Computed values

crystal & space group & method & heat of formation [eV per atom] \\
\hline
Th2HfPt3Sn3 & #44 & r²SCAN & -1.11 \\